Simulation summary

Calculations on HgCu2SiSe3S (Cm, #8) with r2SCAN + SOC (remark: The undoped crystal's own electrons and holes change the coefficient by 10 μV/K or more up to 10¹⁹ per cm³ at 600 K and up to 10²⁰ at 900 K, and the second set's often at heavier doping and lower temperature too. Those values, of which some even have their sign reversed, hang on the gap, and on giving electrons and holes the same relaxation time. r2SCAN usually makes a gap too narrow. HSE06 gives these bands a gap of 1.05 eV) yield a thermopower of the undoped material at 300 K assuming DOS-proportional scattering of -571 μV/K, a thermopower of the undoped material at 600 K assuming DOS-proportional scattering of -265 μV/K and a thermopower of the undoped material at 900 K assuming DOS-proportional scattering of -166 μV/K.
Calculations on RhGaMgO4 (Imma, #74) with r2SCAN + SOC (remark: The undoped crystal's own electrons and holes change the coefficient by 10 μV/K or more up to 10¹⁸ per cm³ at 900 K, and the second set's often at heavier doping and lower temperature too. Those values hang on the gap, and on giving electrons and holes the same relaxation time. r2SCAN usually makes a gap too narrow. HSE06 gives these bands a gap of 2.60 eV) yield a thermopower of the undoped material at 600 K assuming DOS-proportional scattering of -885 μV/K and a thermopower of the undoped material at 900 K assuming DOS-proportional scattering of -600 μV/K.
Calculations on SnCuDy (P63mc, #186) with r2SCAN + SOC (remark: The undoped crystal's own electrons and holes change the coefficient by 10 μV/K or more up to 10²⁰ per cm³ at 300 K, up to 10²⁰ at 600 K and up to 10²¹ at 900 K, and the second set's often at heavier doping and lower temperature too. Those values, of which some even have their sign reversed, hang on the overlap, and on giving electrons and holes the same relaxation time. r2SCAN can close a real gap. In the DFT code and without spin-orbit coupling, HSE06 gives these bands no gap) yield a thermopower of the undoped material at 300 K assuming DOS-proportional scattering of 10 μV/K, a thermopower of the undoped material at 600 K assuming DOS-proportional scattering of 24 μV/K and a thermopower of the undoped material at 900 K assuming DOS-proportional scattering of 27 μV/K.
With HSE06 + SOC, we obtain for AgBiS2 (R-3m) a thermopower of the undoped material at 600 K assuming DOS-proportional scattering of -362 μV/K and a thermopower of the undoped material at 900 K assuming DOS-proportional scattering of -242 μV/K.
With r2SCAN + SOC, we obtain for alpha-MoHg2O4 a thermopower of the undoped material at 900 K assuming DOS-proportional scattering of 131 μV/K.
With HSE06 + SOC, we obtain for Ca2Ba2P2S (I4/mmm, #139) a thermopower of the undoped material at 600 K assuming DOS-proportional scattering of -860 μV/K and a thermopower of the undoped material at 900 K assuming DOS-proportional scattering of -590 μV/K.
With r2SCAN + SOC, we obtain for Ca2Ba2P2Se (I4/mmm, #139) (remark: The undoped crystal's own electrons and holes change the coefficient by 10 μV/K or more up to 10¹⁸ per cm³ at 600 K and up to 10¹⁹ at 900 K, and the second set's often at heavier doping and lower temperature too. Those values, of which some even have their sign reversed, hang on the gap, and on giving electrons and holes the same relaxation time. r2SCAN usually makes a gap too narrow. HSE06 gives these bands a gap of 1.00 eV) a thermopower of the undoped material at 600 K assuming DOS-proportional scattering of -496 μV/K and a thermopower of the undoped material at 900 K assuming DOS-proportional scattering of -349 μV/K.
With r2SCAN + SOC, we obtain for Ba2CaGa2As4 (C2/m) (remark: The undoped crystal's own electrons and holes change the coefficient by 10 μV/K or more up to 10¹⁸ per cm³ at 300 K, up to 10²⁰ at 600 K and up to 10²⁰ at 900 K, and the second set's often at heavier doping and lower temperature too. Those values, of which some even have their sign reversed, hang on the gap, and on giving electrons and holes the same relaxation time. r2SCAN usually makes a gap too narrow. HSE06 gives these bands a gap of 0.52 eV) a thermopower of the undoped material at 300 K assuming DOS-proportional scattering of -366 μV/K, a thermopower of the undoped material at 600 K assuming DOS-proportional scattering of -202 μV/K and a thermopower of the undoped material at 900 K assuming DOS-proportional scattering of -165 μV/K.